First-principles data

formula & system & theory & remark & bond length d(Ti-H) [Å] & shortest Ti-Ti bond distance [Å] & maximum Ti–Ti bond length [Å] \\
\hline
bare Ti(0001) & surface Ti atom (bonded to H and 9 Ti; level with the adsorbate-free surface's top heavy atom; one of 2 alike) beside the adsorbed product of the step N2H4 → NHNH2* + H* (N2H4 dissociates at a bond to H), coverage 0.84 per nm² & r2SCAN+rVV10 & the product may have lower forms & 1.98 & 2.75 & 2.97 \\